The (010) surface of Co3B in Pnma (9.8 Å film) was studied in GGA-PBEsol, where its work function equals 4.3 eV.
A film with its surfaces parallel to the (010) planes of TiSnO4 (thickness ≈ 10 Å, indexed as {110} in the underlying tetragonal cell, Se substituted for the outermost O) was studied in revPBE, where its work function equals 5.5 eV.
A (010) slab of TiNiAl4 in Amm2 (7.8 Å thick) was studied in DFT-LDA, where its work function equals 4.2 eV.
A (100) slab of LiAg3 in I4/mmm (5.9 Å thick) was studied in DFT-LDA, where its work function equals 4.3 eV.
A (001) slab of AuIn4 in Ccce (12.8 Å thick) was studied in GGA-PBEsol, where its work function equals 4.0 eV.
A (110) slab of Zr2PtCu in P4/mmm (7.0 Å thick) was studied in GGA-PBEsol, where its work function equals 3.9 eV.
Within DFT-LDA, an atomically thin sheet of YCl in R-3m (3 ML) is found to have a work function of 5.0 eV.
A (110) slab of MgHgS2 in P4/mmm (10.9 Å thick) was studied in GGA-PBEsol, where its work function equals 5.0 eV.
Within r²SCAN, a (001) slab of rutile VO2 (5.6 Å thick) is found to have a work function of 5.1 eV. In the lab, VO2 (P21/c) shows a work function of 4.81 eV.
Within GGA-PBEsol, a (001) slab of PdSb2 in C2/c (6.0 Å thick) is found to have a work function of 4.7 eV.
Within r²SCAN+rVV10, a (111) film of AuBi2 (about 8 Å thick, with Sb for the outermost Bi) is found to have a work function of 4.6 eV.
Within r²SCAN, the (010) surface of MnP-type PdGe in Pnma (7.1 Å film) is found to have a work function of 4.5 eV.